First-principles data

Ge1 Sb4 Sn1 Te8 (Cm, monoclinic) | HSE06@PBE (remark: doubtful: the step to a band edge, which was taken from another method's bands, may not hold here) | calculated smallest direct gap: 0.200 eV
α-Sr$_2$VO$_4$ (I4/mmm, tetragonal), (001) surface plane, 12.6 Å film | AM05 (remark: doubtful: it includes the strain energy of another functional's geometry) | surface energy: 0.68 J/m2
trigonal Te (P3121) | HSE06 | calculated band gap: 0.60 eV; vs experiment: band gap = 0.33 eV (298 K)
Ga4 In4 S1 Se7 (P3m1, trigonal), Zn$_{\mathrm{In}}$ (site 2 of 4), 25% Zn | HSE06 | calculated widest gap near the Fermi level: 0.720 eV | calculated gap between filled and empty levels: 0.000 eV